Simulation summary

Within DFT (r2SCAN), an O atom (bonded to 1 Ga and 2 Zn; 3.97 Å from the defect) at an O vacancy holding one H (charge +1; as H on metal; the missing O was bonded to 2 Ga and 1 Zn; nearest metals Zn at 1.9 Å, Ga at 2.1 Å, Ga at 2.2 Å, Ga at 3.2 Å and Zn at 3.2 Å) in amorphous gallium zinc oxide with an atomic Ga:Zn ratio of 1:1 (remark: not checked against measurements; a learned potential made the glass; without the cell's charged background, about 0.2 eV higher per unit of positive charge; with the core hole its sign may differ) is found to have a ΔEB(O 1s, initial state) with respect to the pristine-film O average of -0.45 eV and an O 1s binding energy shift without final-state effects, relative to the same atom in the absence of the defect of -0.17 eV. hydroxylated anatase TiO₂(001), with 4.7 terminal OH per nm², after replacing 3.1 OH per nm² by F (1.28 nm² cell) was studied in HSE06//r2SCAN+rVV10 (remark: a rebuilt layer, which a real surface needn't reach), where its highest occupied state of the slab relative to the vacuum level equals -9.43 eV and its E_CBM − E_vac of the slab equals -5.48 eV. hexagonal LuPdIn (space group P6̄2m) was studied in TASK (remark: not checked against measurements), where its product of bulk resistivity and electron mean free path for current along a, with constant mean free path equals 24.2 ×10⁻¹⁶ Ω m², its (ρ₀λ)_c, constant mean free path equals 9.12 ×10⁻¹⁶ Ω m² and its direction-averaged ρ₀λ product (constant mean free path approximation) equals 15.6 ×10⁻¹⁶ Ω m². Within ωB97X-D3(BJ), the gas-phase reaction Ru(C6H6) + Si(OH)3(Si(OH)3) → Ru(Si(OH)3)2(C6H6) (second reactant: a molecular model of an oxygen vacancy, which is an Si-Si bond; surface modeled: silica) (remark: the new group bends back onto the metal, which a surface may not allow) is found to have a Hirshfeld partial charge on Ru in the reaction product of 0.17 e. A Ga atom (in C2H5Ga; bonded to C, and to 2 Ni of the surface) of reacted GaEt3 (split into C2H5Ga (on Ni) and 2 × C2H5 (on Si)) on bare NiSi(010), in the setting Pnma, whose b is the shortest axis (coverage 0.89 per nm²) was studied in r2SCAN+rVV10 (remark: the thin slab distorts; the surface is metastable, as it has a lower form; other products may be lower), where its Ga-C bond distance equals 1.97 Å, its shortest adsorbate–surface Ga–Ni distance equals 2.32 Å, its longest Ga–Ni(surf) bond length equals 2.35 Å and its vertical offset Δz from the highest non-H atom of the pre-adsorption surface equals 1.9 Å. an intermediate formed when H₂ oxidatively adds to CuI in the gas phase to afford CuH₂I (singlet, with both the old and the new bonds) was studied in r2SCAN-D4//ωB97X-D3(BJ) (remark: not checked against measurements), where its enthalpy relative to the separated reactants at 298 K equals -74.8 kJ mol⁻¹. Within r2SCAN+rVV10, the reaction [C4H10N]H* + RuO4 → [C4H10N]ORuO2(OH)* at a full inhibitor layer of butylamine (bound by BuNH2 → C4H11N*; 1.7 per nm²) on a-Si₃N₄ with 4.3 NH₂/nm² and 4.3 NH/nm² (1.16 nm² cell) (remark: one patch of a glass that a learned potential made; the slab has a lower form) is found to have a reacting H-O distance at the transition state of 1.17 Å, a reacting C-O distance at the transition state of 2.79 Å and a reacting C-H distance at the transition state of 1.39 Å. the pre-reactive complex for the oxidative addition reaction CuI + HCl → CuHClI in the gas phase (singlet) was studied in ωB97X-D3(BJ), where its entropy with respect to the infinitely separated reactants (298 K, 1 bar) equals -113.5 J/(mol K) and its sum of Hirshfeld charges on the atoms of the first reactant equals -0.20 e. The reaction SiH2Cl2(g) → SiH2Cl* + Cl* (dissociative adsorption) at the two atoms of one dimer (bare Si and bare Si) on H-passivated Si(001)-2×1, except at the reaction site, with a single subsurface Ga atom just below that site (2.36 nm² cell) was studied in RPBE//r2SCAN+rVV10 (remark: r2SCAN+rVV10 missed its lab check on barriers), where its activation energy with respect to the adsorbed reactant equals 0.31 eV, its relative energy of the transition state (zero = separated reactants) equals 0.55 eV, its reverse activation energy equals 1.64 eV and its overall activation energy, largest rise from any state to a later one equals 0.55 eV. the gas-phase dissociation MeNHNH2 → CH3NHNH + H (parent molecule: methylhydrazine) was studied in r2SCAN-D4//ωB97X-D3(BJ) (remark: not checked against measurements), where its bond dissociation energy D_0 equals 3.18 eV. ZrO₂ (polar orthorhombic Pca2₁) doped with Y on 6.25% of the cation sublattice and charge-balanced by vacancies on 1.56% of O sites ((001) film at -2% biaxial strain, one quasi-random Zr30Y2O63 cell, uniform polarization reversal with oxygen crossing the cation planes, through Pbcm) was studied in r2SCAN+rVV10 (remark: not checked against measurements), where its ΔEsw (switching barrier) equals 120.0 meV per formula unit, its end-point energy difference of the switching path (final minus initial) at fixed dopant arrangement equals 2.0 meV per formula unit and its Psp (half the switching charge along c) equals 65.6 μC/cm2. Within HSE06 on r2SCAN geometries, an O atom (bonded to 1 In, 1 Ga and 1 Zn; 3.09 Å from the defect) at an O vacancy (charge 0; the missing O was bonded to 1 Ga and 2 Zn; nearest metals Zn at 1.5 Å, Ga at 1.6 Å, Zn at 1.8 Å, Zn at 3.4 Å and In at 3.6 Å) in amorphous multicomponent oxide with In, Ga and Zn cations in a mole ratio of 1:1:4 (remark: such values missed their lab check; a learned potential made the glass) is found to have an oxygen-17 quadrupolar coupling C_Q of -4.27 MHz.